When Al2SeS (P3m1) (at the lattice parameters of Ga2SeS) is calculated with PBE+D3(BJ), the mean nearest-neighbor separation is 2.392 angstrom and the average Al-site bond length (4 nearest neighbors) is 2.433 angstrom.
When AgCu4NiSn2 (Pm) (+1.6% biaxial strain in the (010) plane, other dimensions held) is calculated with r2SCAN, the mean nearest-neighbor separation is 2.643 angstrom, the minimum first-shell distance around Sn is 2.662 angstrom and the maximum distance from Sn to its first-shell neighbors is 3.052 angstrom.
When a sheet of GaS (+0.8% uniaxial strain in its plane, at right angles to a shortest lattice vector) is calculated with PBE, the mean nearest-neighbor separation is 2.359 angstrom, the distance between the outermost atomic planes is 4.635 angstrom, the minimum first-shell distance around S is 2.359 angstrom, the maximum distance from S to its first-shell neighbors is 2.366 angstrom and the in-plane strain perpendicular to the loading direction is -0.176 %.
We ran r2SCAN on HfV2TiSi4 (R3m) (at the lattice parameters of HfTa2TiSi4) and found that its mean nearest-neighbor separation is 2.561 angstrom and its average V-site bond length (6 nearest neighbors) is 2.511 angstrom.
We ran rVV10 on WNbS2Te2 (P3m1) (-3% uniaxial deformation along [11-20], cell otherwise fixed) and found that its mean nearest-neighbor separation is 2.570 angstrom, its minimum first-shell distance around W is 2.460 angstrom and its maximum distance from W to its first-shell neighbors is 2.773 angstrom.
We ran PBEsol on γ-CuTi-type TiAg (+2.25% uniaxial deformation along [001], cell otherwise fixed) and found that its mean nearest-neighbor separation is 2.831 angstrom, its minimum first-shell distance around Ti is 2.785 angstrom and its maximum distance from Ti to its first-shell neighbors is 2.931 angstrom.
When rhombohedral Sb (+2% uniaxial deformation along [11-20], cell otherwise fixed) is calculated with PBEsol, the mean nearest-neighbor separation is 2.932 angstrom, the minimum first-shell distance around Sb is 2.932 angstrom and the maximum distance from Sb to its first-shell neighbors is 3.339 angstrom.
When Zr7Nb2 (P-6m2) (at the lattice parameters of Ti7Nb2) is calculated with PBE, the mean nearest-neighbor separation is 2.712 angstrom and the average Zr-site bond length (first coordination sphere) is 2.940 angstrom.